Computed values

[GGA-PBE] InGaCu2S4 (space group I-4): formation energy from the elements = -0.5 eV atom⁻¹
[GGA-PBE] RuHfSr2O6 (space group I4/m) (remark: doubtful: it includes the strain energy of another functional's geometry): formation energy from the elements = -2.5 eV atom⁻¹
[GGA-PBEsol] HgNb (space group Pmma): formation energy from the elements = 0.2 eV atom⁻¹
[PET-OMAD-S (machine-learned potential)] Ga3As2Sb (space group I-4m2): formation energy from the elements = -0.2 eV atom⁻¹
[GGA-PBEsol] AlNiCoTa (space group P4mm) (remark: doubtful: it includes the strain energy of another functional's geometry): formation energy from the elements = -0.4 eV atom⁻¹
[r²SCAN] Si4C3Ge (space group Amm2): formation energy from the elements = 0.2 eV atom⁻¹
[GGA-PBE] LaBi2FeO6 (space group R3): formation energy from the elements = -1.6 eV atom⁻¹
[PET-MAD-S 1.6 (machine-learned potential)] Ti2WTa4C7 (space group Cm): formation energy from the elements = -0.7 eV atom⁻¹
[PBE+U] Co2PbSb3O8 (space group Ama2): formation energy from the elements = -1.6 eV atom⁻¹
[GGA-PBEsol] ZnPbTe2 (space group R-3m): formation energy from the elements = -0.2 eV atom⁻¹
[GGA-PBE] MoCr6Co (space group P-6m2) (remark: doubtful: it includes the strain energy of another functional's geometry): formation energy from the elements = 0.4 eV atom⁻¹
[PET-OMAD-S (machine-learned potential)] HgAg2 (space group I4/mmm): formation energy from the elements = 0.0 eV atom⁻¹
[GGA-PBEsol] CrNbP8 (space group C2): formation energy from the elements = -0.4 eV atom⁻¹
[MACE-MPA-0+D3(BJ) (machine-learned potential)] Sn2ZrHfS8 (space group C2/m): formation energy from the elements = -1.1 eV atom⁻¹
[GGA-PBEsol] BiMgBaCl (space group P4/nmm): formation energy from the elements = -1.1 eV atom⁻¹
[GGA-PBEsol] Ti4GeCSn2 (space group Pm): formation energy from the elements = -0.1 eV atom⁻¹
[SevenNet-0 (machine-learned potential)] CoNi3Ge2Si2 (space group Pm): formation energy from the elements = -0.4 eV atom⁻¹
[PET-OMat-S (machine-learned potential)] Al4RhNi2Co (space group Fmm2): formation energy from the elements = -0.7 eV atom⁻¹
[SevenNet-l3i5 (machine-learned potential)] HfZr6TiN8 (space group P2/m): formation energy from the elements = -1.7 eV atom⁻¹
[PBE+D3(BJ)] Hg3K2Ge2Se8 (space group C2) (remark: doubtful: it includes the strain energy of another functional's geometry): formation energy from the elements = -0.5 eV atom⁻¹
[SCAN] Fe2PbOS2 (space group Pmmn) (remark: doubtful: it includes the strain energy of another functional's geometry): formation energy from the elements = -0.7 eV atom⁻¹
[MACE-MPA-0 (machine-learned potential)] ScNbO4 (space group P21/c): formation energy from the elements = -3.0 eV atom⁻¹
[DFT-LDA] NiPtFeMn (space group Pmmm) (remark: doubtful): formation energy from the elements = -0.1 eV atom⁻¹
[PET-OMat-S (machine-learned potential)] Sn2GeC (space group I212121): formation energy from the elements = 0.6 eV atom⁻¹